First-principles data

RbCaSb, film, in (100) orientation,, thickness t ≈ 11 Å by HSE06 => calculated smallest direct gap 1.755 eV
Fe5Co (P-3m1) by r2SCAN => density of states within about 0.2 eV of the Fermi level 0.585 states/eV per atom, spin polarisation near the Fermi level -58.86 %, largest spin moment on one atom 2.831 μB
Ta2Fe3Ga (P63/mmc), (10-10) surface plane, thickness t = 4.2 Å by r2SCAN => surface energy 2.96 J/m2
Y2TaNbO8 (P1), N substituting for O (site 3 of 8), 1 in 24 by r2SCAN+rVV10 => net spin moment of the cell 1 μB, largest spin moment on one atom 0.646 μB